DFT results

| Formula | Symmetry | Case | Functional | Remark | Result |
|---|---|---|---|---|---|
| Al3 Ir1 | No. 166 | - | DFT (LDA) | doubtful | average band velocity magnitude at EF 6.353 10⁵ m/s |
| L10 AuAg | P4/mmm | - | MS2 | doubtful | average band velocity magnitude at EF 11.82 10⁵ m/s |
| Ga1 In1 N1 Sb1 | No. 160 | - | DFT-PBEsol | doubtful | average band velocity magnitude at EF 4.115 10⁵ m/s |
| L12 ScIr3 | Pm-3m | - | optB86b-vdW | doubtful | average band velocity magnitude at EF 4.070 10⁵ m/s |
| Mn2OS | P-6m2 | at 10 GPa | DFT-PBEsol | doubtful | average band velocity magnitude at EF 2.835 10⁵ m/s |
| Ag2 Cu1 Sn1 | No. 156 | - | DFT-PBE | doubtful | average band velocity magnitude at EF 9.241 10⁵ m/s |
| Se1 Te1 Zr1 | No. 160 | - | WC | - | average band velocity magnitude at EF 2.261 10⁵ m/s |
| Gd1 Sb2 Y1 | No. 166 | - | PBEsol+U | - | average band velocity magnitude at EF 6.898 10⁵ m/s; largest single-site spin moment (m_max) 7.075 μB |
| L12 TiPd3 | - | at the lattice parameters of TiZn3 | WC | - | average band velocity magnitude at EF 2.601 10⁵ m/s |
| ordered Zr0.5Ti0.5Ge | No. 166 | +1.6% uniaxial deformation along [0001], cell otherwise fixed | DFT-PBE | doubtful | average band velocity magnitude at EF 3.690 10⁵ m/s |
| ordered GaAs0.5Sb0.5 | No. 25 | at the lattice parameters of Al2AsSb | WC | doubtful | average band velocity magnitude at EF 9.639 10⁵ m/s |
| Cd1 Mn1 O2 | No. 166 | at 15 GPa | DFT (LDA) | - | average band velocity magnitude at EF 2.406 10⁵ m/s; largest single-site spin moment (m_max) 4.315 μB |
| Ag1 Cu1 In1 Pd1 | No. 156 | - | DFT-PBE | doubtful | average band velocity magnitude at EF 7.515 10⁵ m/s |
| Mg2PdZn | P4/mmm | +1% uniaxial strain along [001] | DFT-PBE | doubtful | average band velocity magnitude at EF 9.315 10⁵ m/s |
| rock-salt titanium(IV) carbide | No. 225 | (111)-plane biaxial strain: +1% | DFT-PBE | doubtful | average band velocity magnitude at EF 5.403 10⁵ m/s |
| 1T-palladium diselenide | - | at 3 GPa | PW91 | doubtful | average band velocity magnitude at EF 5.352 10⁵ m/s |
| niobium(III) nitride (NbN) | No. 225 | - | DFT-PBE | - | average band velocity magnitude at EF 8.947 10⁵ m/s |
| Co2 O1 S1 | No. 187 | at 5 GPa | PW91 | - | average band velocity magnitude at EF 1.969 10⁵ m/s |
| Ge1 Pb3 | No. 115 | - | DFT-PBE | doubtful | average band velocity magnitude at EF 5.461 10⁵ m/s |
| Ga1 Pb3 | No. 225 | - | DFT-PBE | doubtful | average band velocity magnitude at EF 9.445 10⁵ m/s |
| Pb3 Sr1 | No. 221 | (111)-plane biaxial strain: +3% | DFT (LDA) | doubtful | average band velocity magnitude at EF 5.433 10⁵ m/s |
| AlCd2 | I4/mmm | on the lattice of AlAu2 | DFT-PBE | doubtful | average band velocity magnitude at EF 12.73 10⁵ m/s |
| Ag1 Cd2 Sr1 | No. 123 | - | PBE+D3(BJ) | - | average band velocity magnitude at EF 5.727 10⁵ m/s |
| Bi1 Si3 | No. 229 | (001)-plane biaxial strain: +2% | rSCAN | doubtful | average band velocity magnitude at EF 9.270 10⁵ m/s |
| Na1 Sb1 | No. 194 | starting from the NiAs-type structure | PBE+D3 | doubtful | average band velocity magnitude at EF 3.472 10⁵ m/s |
| hcp Cd | P63/mmc | +2% biaxial strain in the (0001) plane, other dimensions held | DFT-PBE | doubtful | average band velocity magnitude at EF 11.53 10⁵ m/s; strain energy 5.640 meV atom⁻¹ |
| CsCl-type MgRh | No. 221 | - | SCAN | - | average band velocity magnitude at EF 7.265 10⁵ m/s |
| simple cubic elemental antimony | - | at 8 GPa | PBE+D3(BJ) | - | average band velocity magnitude at EF 16.74 10⁵ m/s |
| Co1 Fe1 Mn1 Ni1 | No. 47 | at the lattice parameters of FeCoPtNi | DFT-PBEsol | - | average band velocity magnitude at EF 2.262 10⁵ m/s; largest single-site spin moment (m_max) 2.904 μB |
| B11 TiAg | P4/nmm | +0.75% biaxial strain in the (001) plane | DFT-PBE | doubtful | average band velocity magnitude at EF 2.694 10⁵ m/s |
| Al1 Tl3 | No. 187 | at 1 GPa | PW91 | - | average band velocity magnitude at EF 8.813 10⁵ m/s |
| Ni1 Zn1 | No. 187 | - | DFT-PBEsol | doubtful | average band velocity magnitude at EF 4.278 10⁵ m/s |